First-principles data

PBEsol ΔSCF on r²SCAN+rVV10 geometries run on clean monoclinic HfO2(001) surface, surface Hf atom (bonded to 6 O, and to S of the adsorbate; 1.0 Å below the adsorbate-free surface's top heavy atom) beside reacted EtSH (split into C2H5S (on Hf) and H (on O)), adsorption density 0.95 nm⁻² (remark: its lab check passed, but had no case like this; the surface is metastable, as it has a lower form; its calibration, in a metal, may not carry over; other products may be lower; less sure for a transition metal in a compound) finished: Hf 4f7/2 core-electron binding energy (CEBE) from the adsorbate-free substrate's vacuum level on a scale anchored to one measured line = 21.90 eV